r2SCAN run on Ni2Mg5La in #71 finished: closest Mg–Ni contact distance = 2.63 angstrom, closest La–Ni contact distance = 3.07 angstrom
r2SCAN run on GaLaN in #166 finished: closest Ga–N contact distance = 2.06 angstrom, closest La–N contact distance = 2.43 angstrom
r²SCAN+U run on Pu3YRb4O12 in #71 finished: closest Pu–O contact distance = 1.97 angstrom, closest Y–O contact distance = 2.27 angstrom, closest Rb–O contact distance = 3.04 angstrom
r2SCAN run on BaCo2In9 in P6/mmm finished: closest Co–In contact distance = 2.51 angstrom, closest Ba–In contact distance = 3.83 angstrom
r2SCAN run on Zr2TaRh in P4/mmm finished: closest Zr–Rh contact distance = 2.85 angstrom, closest Zr–Ta contact distance = 2.97 angstrom
r2SCAN run on LaNi5Al7 in Imm2 finished: closest Ni–Al contact distance = 2.44 angstrom, Al–Al nearest-neighbor distance = 2.63 angstrom, closest La–Al contact distance = 2.90 angstrom
r2SCAN run on Ru6VSc5 in #65 finished: closest V–Ru contact distance = 2.63 angstrom, closest Sc–Ru contact distance = 2.68 angstrom
r2SCAN run on lead chromate in #62 finished: closest Cr–O contact distance = 1.62 angstrom, closest Pb–O contact distance = 2.46 angstrom
r2SCAN run on LuCaNa2F8 in #119 finished: closest Lu–F contact distance = 2.21 angstrom, closest Ca–F contact distance = 2.34 angstrom, closest Na–F contact distance = 2.37 angstrom
r2SCAN run on Au4MgCa in #191 finished: Au–Au nearest-neighbor distance = 2.68 angstrom, closest Mg–Au contact distance = 3.07 angstrom, closest Ca–Au contact distance = 3.25 angstrom
r2SCAN run on Fe4BaB4 in #86 finished: B–B nearest-neighbor distance = 1.78 angstrom, closest Fe–B contact distance = 2.03 angstrom, closest Ba–B contact distance = 2.87 angstrom
r²SCAN+rVV10 run on C10H20O2Si in #2 finished: closest H–O contact distance = 0.98 angstrom, closest H–C contact distance = 1.09 angstrom, closest Si–O contact distance = 1.65 angstrom